| compound | symmetry | functional | cell volume per atom [Å³/atom] |
|---|---|---|---|
| Ti3Mo2Al intermetallic | P4/mmm | DFT-HSE06 | 15.9 |